{"formula": "orthorhombic Cd2HgMgTe4", "sg": "Pmm2", "xc": "DFT-LDA", "enthalpy of formation [eV atom⁻¹]": -0.4}